Calculated properties

We ran r2SCAN+rVV10 on orthorhombic Mn2SnTe4 in Pnma, #62 and found that its first-neighbor distance r(Sn–Te) is 2.75 Å and its first-neighbor distance r(Mn–Te) is 2.81 Å.
We ran r2SCAN on Y3Pd2Ga4 in C2/m and found that its absorption cross section per unit volume of a small sphere in water from 400 to 700 nm is 19 μm²/μm³ and its absorption cross section per unit volume of a small sphere in water from 700 to 1350 nm is 4.0 μm²/μm³.
We ran r2SCAN+U on Na5LiNi2(CO3)2(PO4)2 in Pm and found that its O 2p PDOS per atom integrated over occupied states is 5.0 and its DOS-weighted average of E − E_VBM over occupied O 2p states is -3.06 eV.
We ran r2SCAN on tetragonal Sr2MnPt4Sn3 in P-4m2, #115 and found that its Mn-site μ_spin magnitude (incl. SOC) is 4.14 μB.
We ran r2SCAN on tetragonal EuRh2Ge2 in I4/mmm, #139 and found that its mean imaginary dielectric constant ε₂ due to interband transitions at wavelengths of 800 to 2500 nm is 30.
We ran HSE06 on monoclinic Li3MnAsO6 in C2, #5 and found that its calculated E_g^dir is 4.45 eV.
We ran r2SCAN on LaY2Al9 in R-3m and found that its Al 3p PDOS per atom integrated over occupied states is 2.1 and its occupied Al 3p band center relative to the Fermi level is -3.58 eV.
When rhombohedral CoHf3Se6 in R-3, #148 is calculated with r2SCAN, the principal component of the electric field gradient at the cobalt site is 1.19 ×10²¹ V/m², the asymmetry parameter of the electric field gradient at Co is 0.06, the unsigned quadrupole coupling constant (QCC) of Co is 12.0 MHz, the maximum cobalt nuclear quadrupole resonance (NQR) frequency is 2.58 MHz, the principal component of the electric field gradient at the selenium site is 5.95 ×10²¹ V/m² and the asymmetry parameter of the electric field gradient at Se is 0.31.